Q: What does r2SCAN meta-GGA give for CsPt₉CuSiAs₂ in Amm2, #38?
A: The shear modulus is 47 GPa and the Young's modulus is 121 GPa.

Task: estimate the r2SCAN+U result for Na2AgCu3O6 in C2/m.
Answer: shear modulus 28 GPa and Young's modulus 75 GPa

Q: What does r2SCAN meta-GGA give for Hf₂Ta₂C₂AsP in P6̄m2, #187?
A: The shear modulus is 149 GPa and the Young's modulus is 364 GPa.

Q: What does r2SCAN meta-GGA give for Sc₄RuIr₃ in Im3̄m, #229?
A: The shear modulus is 87 GPa and the Young's modulus is 223 GPa.

Q: What does r2SCAN+U give for Pt₁₃V₈O₄₂ in C2/m, #12?
A: The shear modulus is 69 GPa and the Young's modulus is 185 GPa.

Q: What does r2SCAN meta-GGA give for Na₂Al₄O₇ in P1̄, #2?
A: The shear modulus is 85 GPa and the Young's modulus is 210 GPa.

Q: What does r2SCAN+rVV10 give for (NO)(B₂F₇) in P1, #1?
A: The shear modulus is 8 GPa and the Young's modulus is 20 GPa.

Q: What does r2SCAN meta-GGA give for B2O3 in Cc?
A: The shear modulus is 164 GPa and the Young's modulus is 381 GPa.
In experiments on B2O3 (amorphous), the shear modulus is 7 GPa and the Young's modulus is 17 GPa.